ScTiN2 in P4/mmm by SevenNet-0 (machine-learned potential) => highest zone-center phonon frequency of the computed cell 523.9 cm^-1, enthalpy of mixing ΔH_mix from the Fm-3m end members ScN and TiN 24.86 meV/atom